Simulation summary

- NO adlayer on the Al-terminated Ni2Al3(10-11) surface, 1.21 nm² cell: rev-vdW-DF2 (remark: not checked against measurements) mean adsorption energy per adsorbate at 0.8 per nm² (negative values mean binding) -4.19 eV, mean adsorption energy per adsorbate at 4.1 per nm² (negative values mean binding) -4.11 eV, mean adsorption energy per adsorbate at 9.1 per nm² (negative values mean binding) -3.66 eV
- Si(111) surface with each topmost Si atom bonded to one H atom, etch step (*Si)Ge(OH)3 + H(g) → *Si• + GeH(OH)3(g) (H• breaking the last Ge-Si back bond, from the Ge side), 1.15 nm² cell: r2SCAN+rVV10 (remark: this method missed its lab check on barriers; for an etchant aimed at that atom, though a free one may go elsewhere; no saddle was found; semilocal DFT tends to lower or remove radicals' barriers) energy barrier measured from the path's initial state 0.00 eV, effective activation energy E_a,eff (largest rise from any state to any subsequent state, desorption included) 0.31 eV
- N on the Si site near the interface of Si4O5N2 on Si(001), 2.1 Å into the Si from interface 1: DFT (r2SCAN) (remark: one site in one model; one charge is only metastable; includes a wider rearrangement of the stack; the same calculation in HSE06 missed its lab check) ε(0/-1) − E_VBM, Si 0.88 eV
- the reaction HCOOH* → COOH* + H* on Rh(111) precovered with 1.9 acac per nm², 1.57 nm² cell, acac: acetylacetonate: harmonic transition-state theory on optB88-vdW//rev-vdW-DF2 (remark: the same calculation in rev-vdW-DF2 missed its lab check on clean surfaces' barriers; any barrier to entering the layer is left out) log10 of the reactive sticking probability at 300 °C, assuming no blocking by the layer -0.4
- cubic Mo3Si (trimolybdenum silicide) [Pm-3n, cubic], titanium diffusion by exchange with a vacancy, on Mo's site, paired with a vacancy of Mo: optB86b-vdW on r2SCAN geometries (remark: the same calculation in r2SCAN missed its lab check) activation energy of diffusion at a fixed vacancy concentration 3.06 eV
- alpha-aluminium oxide, substitutional beryllium on the aluminum site, charge -1, C3 symmetry: PBEsol at r2SCAN's lattice interatomic distance d_Be–O from the defect Be, averaged over 3 adjacent O atoms 1.648 Å
- monoclinic gallia, substitutional selenium on the oxygen site, charge +3, spin 1/2, on the O site with 3 Ga at a mean 1.91 Å, about C1 symmetry, nucleus: O with 3 Ga at 1.85 to 1.97 Å, 2.95 Å from the atom with the most spin: hybrid DFT (HSE06) (remark: this charge is never the stable one) smallest-magnitude principal value of the ¹⁷O hyperfine tensor -9.77 MHz, ¹⁷O principal hyperfine coupling constant (middle by magnitude) -9.91 MHz, ¹⁷O HFC principal value A_ii (greatest in magnitude) -38.3 MHz, core correction A_1c to the ¹⁷O Fermi-contact hyperfine coupling 7.72 MHz
- α-cristobalite SiO2(101) surface with 4.9 single silanol groups per nm², band of the skeletal bend at CH bonded to two C and Hf (mixed with the bend of CH bonded to two C and Hf; skeletal bend at Hf bonded to 10 C, Cl and O; the higher in wavenumber of 2 such; 4 modes per cell) at the reacting site before the step O-Hf(C5H5)2Cl* + H2O → O-Hf(C5H5)2(OH)* + HCl (earlier: HfCp2Cl2 binds at O-H and loses Cl as HCl), 1.6 nm² cell: r2SCAN+rVV10 (remark: such values missed their lab check in r2SCAN+rVV10) harmonic wavenumber of the lowest mode in the band 858 1/cm, position of the band's highest-lying mode in the harmonic approximation 862 1/cm